{"compound": "gas-phase dissociation nacnac⁺ (rearranged) → CH3NC(CH3)CHCCH3⁺ (rearranged) + NMe", "system": "parent molecule: the neutral radical of the N,N'-dimethyl-2,4-pentanediiminato ligand", "method": "ωB97M-V//ωB97X-D3(BJ)", "remark": "not checked against measurements", "dissociation energy D_0 [eV]": 4.80}